Task: estimate the PBEsol result for SrHfBr2 [P-3m1] (lattice fixed to that of SrHfI2).
Answer: average nearest-neighbour interatomic distance 3.013 angstrom and mean Br-site bond distance (CN = 3) 2.821 angstrom